Calculated properties

gas-phase reaction InMe3(PMe3) → InMe3 + PMe3; ωB97M(2)//PBE0-D3(BJ) (remark: this method missed its lab check); bond dissociation enthalpy at 298 K 68.8 kJ/mol
gas-phase reaction SnH3(NHtBu) → SnH3 + NHtBu; CCSD(T)//PBE0-D3(BJ) (remark: not checked against measurements); bond dissociation enthalpy at 298 K 287.6 kJ/mol
the gas-phase reaction W(NEtMe)5 → W(NEtMe)4 + NEtMe; r2SCAN-D4//PBE0-D3(BJ) (remark: not checked against measurements); bond dissociation enthalpy at 298 K 185.1 kJ/mol
gas-phase reaction Ge(NEt2)4 → Ge(NEt2)3 + NEt2; ωB97M(2)//PBE0-D3(BJ) (remark: not checked against measurements); bond dissociation enthalpy at 298 K 313.9 kJ/mol